Calculated properties

According to ωB97M-V/SMD//B3LYP-D4, the aqueous cleavage of the Ge-O bond of Ge(GeH3)(OH)2-OGeH3 (a cluster model of germanium's native oxide) by acid hydrolysis with H3O⁺ (3 additional explicit water molecules, 1 M etchant, associative mechanism) (remark: this method missed its lab check; probably too high, as the hydronium must stay beside the bond) has a Gibbs energy barrier at 25 °C (largest rise from the reactants or any minimum reached first) of 41.6 kJ/mol, a log10 of the Eyring rate per bond in s⁻¹ (25 °C, 1 mol/L of etchant) of 5.5 and a log10 of the second-order Eyring rate constant per bond in L mol⁻¹ s⁻¹ (25 °C, dilute limit) of 5.5.